DFT results

r2SCAN + SOC gives free carriers (electrons) in Sr₂NBr in R-3m an absolute Seebeck coefficient S(T = 900 K) at doping level N = 1e+18 cm⁻³ of -677 uV/K, an absolute Seebeck coefficient S(T = 900 K) at doping level N = 1e+19 cm⁻³ of -479 uV/K, an absolute Seebeck coefficient S(T = 900 K) at doping level N = 1e+20 cm⁻³ of -284 uV/K and an absolute Seebeck coefficient S(T = 900 K) at doping level N = 1e+21 cm⁻³ of -116 uV/K.